Simulation summary

Calculations on Co in an interstitial position (Co$_\text{i}$) in ordered Ga$_{0.75}$Al$_{0.25}$P (space group P$\bar{4}$3m) (atomically ordered alloy, growth limit most favourable to defect formation, cobalt chemical potential of -0.33 eV measured from the element) with r2SCAN with HSE06 band edges (remark: a lower state may be missing; the defect may not keep this charge in a larger cell; not checked against measurements) yield a defect formation energy at the valence band maximum (q = -2) of 7.28 eV. With r2SCAN on HSE06 geometries, we obtain for Fe at the Si position (FeSi) in zinc-blende SiC (3C polytype, charge +2, spin 1, about Td symmetry, nucleus: C with 1 Fe at 1.91 Å and 3 Si at 1.92 Å, 1.91 Å from the atom with the most spin, mean of 4 alike) (remark: may be spin-contaminated; in a test radical the isotropic part was over 25% off the all-electron value) an isotropic ¹³C hyperfine coupling constant of -9.73 MHz and a dipolar ¹³C hyperfine coupling constant T (A∥ = a$_{iso}$ + 2T) of -3.36 MHz.